We ran r2SCAN+SOC on a (001)-oriented surface of AgPdSc (Cmcm, no. 63) (10.7 Å film) and found that its near-Fermi-level density of states (DOS, window half-width ≈ 0.2 eV) is 0.573 states/eV per atom.

When a (110)-oriented surface of D03 Mg3Tb (5.1 Å film) is calculated with DFT-PBEsol (remark: doubtful), the near-Fermi-level density of states (DOS, window half-width ≈ 0.2 eV) is 2.624 states/eV per atom.

We ran DFT-HSE06 on the (11-20) surface of Mn4AlC2As (P-6m2) (7.3 Å film) and found that its near-Fermi-level density of states (DOS, window half-width ≈ 0.2 eV) is 0.307 states/eV per atom, its spin polarisation near the Fermi level is 12.52 % and its largest on-site spin moment is 3.123 Bohr magnetons.

When Ga2LaNiRh (P4/nmm, no. 129) is calculated with r2SCAN+rVV10, the near-Fermi-level density of states (DOS, window half-width ≈ 0.2 eV) is 0.514 states/eV per atom.

When a (10-10)-oriented surface of MoO2Sc (R-3m, no. 166) (4.4 Å film) is calculated with DFT (LDA) (remark: doubtful), the near-Fermi-level density of states (DOS, window half-width ≈ 0.2 eV) is 0.301 states/eV per atom.

We ran SCAN+rVV10 on TaIr4Al5 (P4/mmm) and found that its near-Fermi-level density of states (DOS, window half-width ≈ 0.2 eV) is 0.196 states/eV per atom.

We ran BEEF-vdW on AuCa2Pd (Fm-3m, no. 225) and found that its near-Fermi-level density of states (DOS, window half-width ≈ 0.2 eV) is 0.469 states/eV per atom and its mean carrier speed at the Fermi energy is 6.756 10⁵ m/s.

We ran HISS on a (001)-oriented surface of MoSi2 (Pnma, no. 62) (16.7 Å film) and found that its near-Fermi-level density of states (DOS, window half-width ≈ 0.2 eV) is 0.095 states/eV per atom.

We ran DFT-HSE06 on a (0001)-oriented surface of CoCu2Ni3 (P-3m1, no. 164) (6.1 Å film) and found that its near-Fermi-level density of states (DOS, window half-width ≈ 0.2 eV) is 0.208 states/eV per atom, its spin polarisation near the Fermi level is -14.19 % and its largest on-site spin moment is 2.146 Bohr magnetons.

When a (10-10)-oriented surface of Co3GaTi2 (P-3m1, no. 164) (10.6 Å film) is calculated with r2SCAN+rVV10 (remark: doubtful), the near-Fermi-level density of states (DOS, window half-width ≈ 0.2 eV) is 0.437 states/eV per atom, the spin polarisation near the Fermi level is 48.22 % and the largest on-site spin moment is 1.546 Bohr magnetons.

When a (101)-oriented surface of As5Cu6Sr2 (I4/mmm, no. 139) (4.1 Å film) is calculated with DFT-PBEsol, the near-Fermi-level density of states (DOS, window half-width ≈ 0.2 eV) is 0.247 states/eV per atom.

We ran DFT-r2SCAN on a (101)-oriented surface of Mo4RhV5 (P4/mmm, no. 123) (8.9 Å film) and found that its near-Fermi-level density of states (DOS, window half-width ≈ 0.2 eV) is 0.886 states/eV per atom.

We ran DFT-PBEsol on a (110)-oriented surface of Br2Cs2I4Nb (C2/m, no. 12) (20.4 Å film) and found that its near-Fermi-level density of states (DOS, window half-width ≈ 0.2 eV) is 1.051 states/eV per atom.

We ran DFT-PBEsol on the (11-20) surface of CuGePSe (R3m) (13.4 Å film) and found that its near-Fermi-level density of states (DOS, window half-width ≈ 0.2 eV) is 0.208 states/eV per atom.

We ran DFT-PBEsol on a (010)-oriented surface of HfS6Zr3 (C2/m, no. 12) (5.3 Å film) and found that its near-Fermi-level density of states (DOS, window half-width ≈ 0.2 eV) is 0.528 states/eV per atom.

When In3Ni2 (P-3m1, no. 164) is calculated with AM05, the near-Fermi-level density of states (DOS, window half-width ≈ 0.2 eV) is 0.335 states/eV per atom.

We ran SG4 on Cu2Ga2MgSr (P-3m1, no. 164) and found that its near-Fermi-level density of states (DOS, window half-width ≈ 0.2 eV) is 0.388 states/eV per atom.

We ran DFT-r2SCAN on Ca3Ni2Ga4 (C2/m) and found that its near-Fermi-level density of states (DOS, window half-width ≈ 0.2 eV) is 0.509 states/eV per atom.

When a (11-20)-oriented surface of CTaTiZn (R3m, no. 160) (7.7 Å film) is calculated with GAM, the near-Fermi-level density of states (DOS, window half-width ≈ 0.2 eV) is 0.676 states/eV per atom.

We ran DFT-PBEsol on the (010) surface of NbFeP (Pnma) (7.1 Å film) and found that its near-Fermi-level density of states (DOS, window half-width ≈ 0.2 eV) is 0.942 states/eV per atom, its spin polarisation near the Fermi level is -14.39 % and its largest on-site spin moment is 1.436 Bohr magnetons.

When CoMgO6Y2 (R-3, no. 148) is calculated with r2SCAN+rVV10 (remark: doubtful: the run may have ended in a false, metastable or unconverged electronic or spin state), the near-Fermi-level density of states (DOS, window half-width ≈ 0.2 eV) is 0.494 states/eV per atom, the spin polarisation near the Fermi level is -100 % and the largest on-site spin moment is 0.751 Bohr magnetons.

We ran DFT-PBEsol on a (100)-oriented surface of LaNbOP (P4/nmm, no. 129) (6.0 Å film) and found that its near-Fermi-level density of states (DOS, window half-width ≈ 0.2 eV) is 0.788 states/eV per atom.

When InScSe2 (R3m, no. 160) is calculated with DFT (LDA), the near-Fermi-level density of states (DOS, window half-width ≈ 0.2 eV) is 0.068 states/eV per atom.

When the (110) surface of YAlSi (I41md) (7.2 Å film) is calculated with DFT-HSE06, the near-Fermi-level density of states (DOS, window half-width ≈ 0.2 eV) is 0.366 states/eV per atom.

When a (100)-oriented surface of BCMo2 (Cmcm, no. 63) (7.7 Å film) is calculated with DFT-HSE06, the near-Fermi-level density of states (DOS, window half-width ≈ 0.2 eV) is 0.366 states/eV per atom.

When a (001)-oriented surface of CuLaZr (Cmcm, no. 63) (9.9 Å film) is calculated with DFT-r2SCAN, the near-Fermi-level density of states (DOS, window half-width ≈ 0.2 eV) is 1.030 states/eV per atom.

We ran r2SCAN+SOC on a (10-11)-oriented surface of LaY4 (R-3m, no. 166) (9.2 Å film) and found that its near-Fermi-level density of states (DOS, window half-width ≈ 0.2 eV) is 1.885 states/eV per atom.

When a (100)-oriented surface of GaGe2Ni2 (Pmmn, no. 59) (8.0 Å film) is calculated with SG4, the near-Fermi-level density of states (DOS, window half-width ≈ 0.2 eV) is 0.393 states/eV per atom.

When a (001)-oriented surface of Ge4Ir (Ccce, no. 68) (8.5 Å film) is calculated with optB88-vdW, the near-Fermi-level density of states (DOS, window half-width ≈ 0.2 eV) is 0.482 states/eV per atom.

We ran DFT-PBEsol on La2Mg5Y (I4/mmm, no. 139) and found that its near-Fermi-level density of states (DOS, window half-width ≈ 0.2 eV) is 0.947 states/eV per atom, its Voigt–Reuss–Hill shear modulus is 15.86 GPa, its E_VRH is 41.71 GPa, its C11 is 69.93 GPa, its C12 is 4.71 GPa and its C13 is 36.43 GPa.

When Zr2TiCu (P4/mmm) is calculated with r2SCAN-L, the near-Fermi-level density of states (DOS, window half-width ≈ 0.2 eV) is 0.795 states/eV per atom and the mean carrier speed at the Fermi energy is 2.720 10⁵ m/s.

When InPt2U2 (P4/mbm, no. 127) is calculated with PBEsol+D3(BJ)-ATM (remark: not the ground state), the near-Fermi-level density of states (DOS, window half-width ≈ 0.2 eV) is 2.497 states/eV per atom, the spin polarisation near the Fermi level is 67.64 % and the largest on-site spin moment is 1.412 Bohr magnetons.